{"formula": "Nb2Ta", "sg": "C2/m", "xc": "rev-vdW-DF2", "formation energy [eV/atom]": -0.01}
{"formula": "AuEuMg2", "sg": "Cmcm", "xc": "DFT-PBEsol", "formation energy [eV/atom]": -0.51}
{"formula": "Sc4Sb3Se", "sg": "Pmm2", "xc": "r2SCAN+SOC", "formation energy [eV/atom]": -1.30}
{"formula": "GeMgS4Tl2", "sg": "I-42m", "xc": "DFT-HSE06", "formation energy [eV/atom]": -0.70}
{"formula": "Ga2Te3", "sg": "P21/m", "measured": "Ga2Te3 (F-43m): formation enthalpy -199 kJ/mol (298 K, calorimetry)", "xc": "SevenNet-0 (machine-learned potential)", "formation energy [eV/atom]": -0.32}
{"formula": "BaMnRhP2", "sg": "I-4m2", "xc": "MACE-MPA-0 (machine-learned potential)", "formation energy [eV/atom]": -0.89}
{"formula": "post-perovskite magnesium metagermanate", "sg": "Cmcm", "measured": "MgGeO3 (phase not stated): formation enthalpy -1208.3 kJ/mol, or -2.5046 eV/atom (298 K)", "xc": "LAK", "remark": "doubtful: it includes the strain energy of another functional's geometry", "formation energy [eV/atom]": -2.27}
{"formula": "In2Ni3W", "sg": "P4/mmm", "xc": "DFT-PBEsol", "formation energy [eV/atom]": -0.01}
{"formula": "CaLa2Mg", "sg": "Fm-3m", "xc": "MS-PBEl", "formation energy [eV/atom]": 0.03}
{"formula": "Ba2PbSe4Sr", "sg": "P2/m", "xc": "MS2", "remark": "doubtful: it includes the strain energy of another functional's geometry", "formation energy [eV/atom]": -1.76}
{"formula": "BeHg4SSe4", "sg": "R3m", "xc": "DFT-HSE06", "formation energy [eV/atom]": -0.34}
{"formula": "Pd2Si3", "sg": "P63/mmc", "xc": "rMS-RPBEl", "formation energy [eV/atom]": -0.30}
{"formula": "BaSiSe3", "sg": "C2/m", "xc": "DFT-PBEsol", "formation energy [eV/atom]": -1.13}
{"formula": "CdO4Zn3", "sg": "P-4m2", "xc": "DFT-HSE06", "formation energy [eV/atom]": -1.38}
{"formula": "Hg3Te4Zn", "sg": "R3m", "xc": "vdW-DF-cx", "formation energy [eV/atom]": -0.13}
{"formula": "Cu3La2Ru", "sg": "R-3m", "xc": "DFT-PBEsol", "formation energy [eV/atom]": -0.16}
{"formula": "Mg3Zn2Se2Te3", "sg": "R3m", "xc": "DFT-PBEsol", "formation energy [eV/atom]": -0.74}
{"formula": "Au2CaTe2", "sg": "P-3m1", "xc": "DFT (LDA)", "formation energy [eV/atom]": -0.61}
{"formula": "Ti4W", "sg": "R-3m", "xc": "DFT-PBEsol", "formation energy [eV/atom]": 0.03}
{"formula": "CMo2Ta", "sg": "P6_3/mmc", "xc": "DFT-HSE06", "formation energy [eV/atom]": -0.05}
{"formula": "AuLi2PSe4", "sg": "I-42m", "xc": "MACE-MPA-0 (machine-learned potential)", "formation energy [eV/atom]": -0.50}
{"formula": "RuTi3", "sg": "Cmcm", "xc": "DFT-PBEsol", "formation energy [eV/atom]": -0.37}
{"formula": "NbTiSi2", "sg": "Amm2", "xc": "optB88-vdW", "formation energy [eV/atom]": -0.57}
{"formula": "InPt2Y2", "sg": "Immm", "xc": "DFT-r2SCAN", "formation energy [eV/atom]": -1.15}